First-principles data

compound & space group & system & theory & result \\
\hline
LaRhSi & P2₁3 & - & r2SCAN & density 6.87 g/cm³; energy above competing phases -35 meV/atom; cohesive energy 5.73 eV/atom; states at Fermi level 0.30 per eV per atom \\
ReCoP & Pnma & - & r2SCAN & density 13.04 g/cm³; energy above competing phases 82 meV/atom; cohesive energy 5.52 eV/atom; states at Fermi level 0.35 per eV per atom \\
ZnTe containing 10^20.7 Li atoms/cm³, grown at 1000 °C and anion richness 1 (0 = anion-poor, 1 = anion-rich) & - & - & VASP (PBEsol with hybrid band edges) & log10 of the holes per cm³ 18.92; log10 of the compensating charge per cm³ 20; log10 of the solubility per cm³ 21.08; supersaturation -0.0588 eV \\
Li₃OBr & Cmcm & - & r²SCAN+rVV10 & hole self-trapping energy 0.88 eV; depth of the self-trapped hole's level 2.32 eV \\
LuSI & Pmmn & - & HSE06 & theoretical band gap 3.39 eV \\
HgTaS₂ & P-6m2 & - & PBE & formation energy -0.80 eV per atom \\
YNpMg₂Ni₈ & R3m & - & PBEsol & energy to lift an f electron into the empty bands, in the Hubbard-I limit 4.2 eV \\
Hf₂Hg & I4/mmm & (1 0 3) surface plane & r²SCAN+rVV10 & surface energy 1.91 J/m² \\